Simulation summary

| Formula | System | Functional | Result |
|---|---|---|---|
| corundum (Al$_{2}$O$_{3}$) | Au at the Al position, charge 0, spin 1, about C3 symmetry, nucleus: O with 3 Al at 1.82 to 1.95 Å and 1 Au at 2.06 Å, 2.06 Å from the atom with the most spin, mean of 3 alike | DD-PBE0 on HSE06 geometries | ¹⁷O Fermi contact term -35.4 MHz; A$_{dip}$(¹⁷O) (A∥ = A$_{iso}$ + 2A_dip) -14.5 MHz; ¹⁷O C$_{Q}$ -3.72 MHz; N↑ − N↓ in the atom's Voronoi cell 0.155 electrons |
| baddeleyite-type HfO$_{2}$ | Pd at the Hf position, charge +1, spin 1/2, about C1 symmetry, nucleus: O with 3 Hf at 2.03 to 2.16 Å, 2.94 Å from the atom with the most spin | HSE06 hybrid DFT | ¹⁷O Fermi contact term -4.19 MHz; A$_{dip}$(¹⁷O) (A∥ = A$_{iso}$ + 2A_dip) -4.86 MHz; ¹⁷O C$_{Q}$ -1.13 MHz; asymmetry parameter η 0.72; N↑ − N↓ in the atom's Voronoi cell 0.026 electrons; s contribution to the site's PAW-sphere spin magnetisation 0.001 electrons |